r2SCAN run on Mg2ZnS3 in Cc finished: electronic contribution to the dielectric constant from r2SCAN = 4.25
r2SCAN run on orthorhombic Y₂CuSe in Cmcm finished: bulk modulus B = 77 GPa
r2SCAN run on rhombohedral Tb₄C₂N in R-3m finished: average volume per atom = 19.5 Å³ per atom
r2SCAN run on orthorhombic Mg₆RhAg₅ in Immm finished: calculated energy band gap = 0.00 eV
HSE06 run on InAsS in Pnma finished: calculated energy band gap = 1.58 eV
r²SCAN+rVV10 run on orthorhombic La₃SiTe₂ in Fddd finished: bulk modulus B = 59 GPa
r²SCAN+rVV10 run on InAs2Se6 in C2/c, (10-1) surface finished: electron work function = 5.75 eV
AMSET without the carriers' screening of phonons (r²SCAN's bands fitted to HSE06's, with spin-orbit coupling) run on Na2PtO2 in Immm finished: POP share of the total hole scattering rate at 600 K (pure crystal) = 96 %, AMSET p-type PF_best/PF_worst at 600 K and the optimal doping for the best axis = 37.8, doping-optimised p-type AMSET power factor along the most favourable axis at 600 K = 15.3 μW/(cm K²), hole conductivity σ_p from AMSET (10¹⁹ holes/cm³, 600 K) = 1 S/cm, AMSET carrier mobility at a p-type doping level of 10¹⁹ cm⁻³ and T = 600 K = 1 cm² V⁻¹ s⁻¹